Calculated properties

Si-doped Σ19 (116)[11̄0] symmetric tilt grain boundary in bcc W, substituting on the most compressed W site, one solute atom per 0.62 nm² by r2SCAN (remark: this method missed its lab check) => segregation energy ΔE_seg from a bulk W substitutional site (negative if bound) -2.26 eV